First-principles data

Task: estimate the PBEsol on HSE06 geometries result for the niobium-aluminum pair (Nb_{Sn}–Al_{Sn}) in rutile tin(IV) oxide (charge +1, spin 1/2, about Cs symmetry, nucleus: Nb with 6 O at 1.89 to 2.08 Å, part of the defect, 4.69 Å from the atom with the most spin) (remark: not checked against measurements).
Answer: ⁹³Nb quadrupole coupling constant e²Qq/h -62.8 MHz

Q: What does r2SCAN on HSE06 geometries give for the strontium-niobium pair (Sr_{Hf}–Nb_{Hf}) in monoclinic hafnium(IV) oxide (space group P2_1/c) (charge 0, spin 1/2, about C1 symmetry, nucleus: Nb with 7 O at 1.83 to 2.27 Å, part of the defect, 3.87 Å from the atom with the most spin) (remark: not checked against measurements; this charge is never the stable one)?
A: The ⁹³Nb quadrupole coupling constant e²Qq/h is 83.9 MHz.

Task: estimate the HSE06 hybrid DFT result for the niobium-germanium pair (Nb_{Zr}–Ge_{Zr}) in baddeleyite (zirconium(IV) oxide) (charge -2, spin 1/2, about C1 symmetry, nucleus: Nb with 7 O at 2.00 to 2.28 Å, part of the defect and with the most spin) (remark: not checked against measurements).
Answer: ⁹³Nb quadrupole coupling constant e²Qq/h -111 MHz and EFG asymmetry (Vxx − Vyy)/Vzz 0.89